Calculated properties

## trirutile ZnTa2O6
MACE-MPA-0 (machine-learned potential) results
remark: without LO-TO splitting
highest Γ-point phonon frequency: 854 cm⁻¹

## NaLaTl2I6 [R3]
vdW-DF-C09 results
remark: doubtful: it relaxed to a cell whose proportions differ from the given one's by over 8%
atomic volume: 41.3 Å3/atom